Ag3Ga2 (R-3), (0001) surface, 10.7 Å film by HISS => workfunction 4.00 eV
Sn3NiPt2La3, (10-10)-cut slab, about 13 Å thick (on the ordered crystal's own axes), with Y for the outermost La by HISS => workfunction 3.42 eV
SrMgZnGe2 (I-4m2), (100) surface, 6.6 Å film by SG4 => workfunction 3.71 eV
hexagonal InHf5(10-10) (P-62m), 9.4 Å film by BEEF-vdW => workfunction 3.54 eV
LuFe2Si2 (I4/mmm), (100) surface, 5.8 Å film by r²SCAN (remark: doubtful) => workfunction 4.40 eV
Sc2CoGa, (110) film, about 9 Å thick, with Ru for the outermost Ga by r²SCAN (remark: doubtful) => workfunction 3.80 eV
cubic GaCuPdHf(110) (F-43m), 4.4 Å film by HSE06 => workfunction 4.05 eV
ScPd6Ga2 (C2/m), (010) surface, 9.0 Å film by HSE06 => workfunction 4.43 eV
orthorhombic Cu2BaP4(010) (Fddd), 10.0 Å film by r2SCAN+SOC => workfunction 3.70 eV
ZrTe, (110)-cut slab, about 10 Å thick by PBEsol => workfunction 3.89 eV
tetragonal CuAuZr(100) (I4mm), 5.1 Å film by r²SCAN => workfunction 4.09 eV
tetragonal IrMnSrP2(100) (I-4m2), 7.9 Å film by vdW-DF-C09 => workfunction 3.69 eV
MgAgAs-type PtLuSb(110), 13.7 Å film by PBEsol => workfunction 3.77 eV
RhLa3Se2, (001)-cut slab, about 9 Å thick (on the ordered crystal's own axes), with Te for the outermost Se by LDA => workfunction 3.79 eV
monoclinic Cu8AgPt3(001) (C2/m), 6.4 Å film by HSE06 (remark: doubtful: the cells may differ in a second way, such as a distortion that only some of them made, so their differences needn't come from the stated change) => workfunction 4.90 eV
TaPt (Pmma), (110) surface, 8.7 Å film by r²SCAN => workfunction 4.46 eV
trigonal Cu2Ni7(11-20) (P-31m), 8.5 Å film by r²SCAN => workfunction 4.60 eV
PtSr2Ba3, (100)-cut slab, about 9 Å thick (on the ordered crystal's own axes), with Rb for the outermost Ba by r²SCAN => workfunction 2.24 eV
TaNbVW (F-43m), (110) surface, 11.2 Å film by r2SCAN+SOC => workfunction 4.74 eV
tetragonal PdIr2Si2(100) (P4/mbm), 14.0 Å film by mBEEF => workfunction 5.23 eV
Au5Ag2Cu (I4/mmm), (100) surface, 10.0 Å film by PBEsol => workfunction 4.89 eV
LaNi4Si2 (I4/mcm), (101) surface, 10.3 Å film by HSE06 => workfunction 3.22 eV
tetragonal NbYSi(100) (P4/nmm), 9.9 Å film by SOGGA => workfunction 3.58 eV
FeNiSe4 (P21/c), (001) surface, 11.5 Å film by PBEsol => workfunction 4.77 eV
monoclinic NiPt3Ta(001) (C2/c), 8.9 Å film by PBEsol => workfunction 5.24 eV
tetragonal CuRhTi6(100) (I4/mmm), 6.4 Å film by PBEsol => workfunction 4.19 eV
tetragonal AlB2As3(100) (I-4m2), 7.1 Å film by TASK => workfunction 4.50 eV
rhombohedral Ga4Co3(0001) (R-3m), 6.4 Å film by HSE06 (remark: doubtful) => workfunction 4.40 eV
MgScPt, (001) film, about 8 Å thick (on the ordered crystal's own axes), with Ti for the outermost Sc by BLYP => workfunction 3.65 eV
tetragonal Al2Ca4N(110) (I4_1/amd), 5.1 Å film by PBEsol => workfunction 2.47 eV
orthorhombic CoRu5Sc6(001) (Immm), 20.0 Å film by vdW-DF-cx => workfunction 3.86 eV
Y3Pt2Ni (P21/m), (010) surface, 8.7 Å film by r2SCAN+rVV10 => workfunction 3.58 eV